YNi4Cu8 [C2/m], neutral Ni_Cu center (14-fold site), supercell size: 26 atoms, reference: pure elements by r²SCAN+rVV10 -> formation energy 0.04 eV
Zn2SiO4-V [Imma] by vdW-DF-cx (remark: doubtful: it includes the strain energy of another functional's geometry) -> formation energy -2.08 eV per atom [experimental value: Zn2SiO4 (R-3): formation enthalpy = -1636.7 kJ/mol, or -2.4233 eV/atom (298 K)]
Th2Ge [I4/mcm], (101) surface, 11.6 Å film by N12 (remark: doubtful: it includes the strain energy of another functional's geometry) -> surface energy 1.51 J/m²
Ru2IrCo2 [R3m] by DFT-LDA (remark: doubtful: it includes the strain energy of another functional's geometry) -> formation energy 0.14 eV per atom
BaZnAl3, film, in (100) orientation,, ≈13 Å thick, Zn → Ga substitution at the outermost Zn sites by GGA-PBEsol -> work function 3.49 eV
Ba2HgAsBi [Cc], neutral V_As center, supercell size: 30 atoms, reference: pure elements by TM (remark: doubtful: it includes the strain energy of another functional's geometry) -> formation energy 1.56 eV
V2GaC [P63/mmc], (10-10) surface, 7.5 Å film by HISS -> density of states within about 0.2 eV of the Fermi level 0.397 states/eV per atom
Ba4Ca3Mg [P4/mmm] by GGA-PBEsol -> density of states within about 0.4 eV of the Fermi level 1.416 states/eV per atom